Calculations on monoclinic AsRuSe (P21) (+3% biaxial strain in the (001) plane, other dimensions held) with GLLB-SC yield a calculated energy band gap of 1.34 eV.
Calculations on tetragonal IrSr2 (I4/mcm) with PBEsol yield a bulk modulus B of 45 GPa.
Calculations on cubic CoCu (Pm-3m) with EAM (force field) yield an atomic volume of 11.7 Å3/atom.
With PBEsol, we obtain for tetragonal O4Rb2Te (I4/mmm) a Debye temperature derived from elastic moduli of 339.3 K.
Calculations on tetragonal Al2TaZn (I-4m2) with SevenNet-l3i5 (machine-learned potential) (remark: without LO-TO splitting) yield a maximum zone-center phonon frequency (no LO-TO splitting) of 331 cm-1.
With PBEsol, we obtain for orthorhombic AuHg2InS4 (Pmn21) a conduction-band effective mass of 0.31 m₀.
Calculations on orthorhombic ordered Rb0.25K1.75O (Imm2) with LDA (remark: doubtful: it includes the strain energy of another functional's geometry) yield a ΔH_f of -1.34 eV atom⁻¹.
With rVV10, we obtain for triclinic BrCuI3Sc (P1) a hole eff. mass (directional harmonic avg.) of 1.301 m₀.
Calculations on trigonal Ga3SSe2 (P3m1) (+0.75% biaxial strain in the (0001) plane) with r2SCAN+D3(BJ) yield an atomic volume of 23.7 Å3/atom.
Calculations on tetragonal Lu3PtRh2 (P4/mmm) with MS-PBEl (remark: doubtful) yield a mean density of states in a window of roughly ±0.2 eV centred on E_F of 0.402 states/eV per atom.
With HSEsol, we obtain for tetragonal RuTi3Zn2 (P4/mmm) (+3% uniaxial strain along [001]) a mean density of states in a window of roughly ±0.2 eV centred on E_F of 0.245 states/eV per atom.
Calculations on orthorhombic CMoW (Pca21) (+0.8% uniaxial strain along [001]) with MACE-MPA-0 (machine-learned potential) yield an E_strain of 0.803 meV/atom and a uniaxial normal stress (compression negative) of 2.551 GPa.
With HSE06, we obtain for orthorhombic BiIn3Ni2 (Fmm2) a mean density of states in a window of roughly ±0.2 eV centred on E_F of 0.359 states/eV per atom.
Calculations on CoPdAs (P4/nmm) with r2SCAN yield a ΔH_f of -0.31 eV atom⁻¹.
Calculations on tetragonal Li5Sc4Zr (P4/mmm) with PET-OMAD-S (machine-learned potential) yield a bulk modulus B of 39 GPa.
With PBEsol+DMFT, we obtain for trigonal S2Se2TiV (P-3m1) (on the lattice of HfVS2Se2) a largest long-lived d-shell local moment in the paramagnetic state of 0.898 Bohr magnetons, a largest instantaneous d-electron local moment of 1.992 Bohr magnetons and a quasiparticle mass enhancement of 1.873.